First-principles data

We ran HSE03+SOC on the (001) orthorhombic BaIrIn2 surface (Cmcm, #63) (12.1-Å-thick slab) (remark: doubtful: it includes the strain energy of another functional's geometry) and found that its E_surf is 0.76 J m⁻².
We ran HSE03+SOC on the (110) cubic TaWCr2 surface (Fm-3m, #225) (6.4-Å-thick slab) (remark: doubtful: it includes the strain energy of another functional's geometry) and found that its E_surf is 3.57 J m⁻².
We ran PBEsol on the (100) triclinic NaPSe3 surface (P-1, #2) (11.8-Å-thick slab) and found that its E_surf is 0.14 J m⁻².
When the (110) tetragonal MnFe3PtNi3 surface (P4mm, #99) (9.2-Å-thick slab) is calculated with PBEsol, the E_surf is 2.44 J m⁻².
When the (100) tetragonal WV2O6 surface (P42/mnm, #136) (7.0-Å-thick slab) is calculated with HSE06 (remark: doubtful: it includes the strain energy of another functional's geometry), the E_surf is 1.21 J m⁻².
When the (11-20) surface of CsNiBr3 (P63/mmc) (14.8 Å film) is calculated with r2SCAN, the E_surf is 0.18 J m⁻².
We ran vdW-DF-cx on the (010) monoclinic Hf3PTe3 surface (P21/m, #11) (7.6-Å-thick slab) (remark: doubtful: it includes the strain energy of another functional's geometry) and found that its E_surf is 1.19 J m⁻².
We ran r2SCAN+D3(BJ) on the (100) surface of Zr5In (Cmmm) (8.8 Å film) and found that its E_surf is 1.89 J m⁻².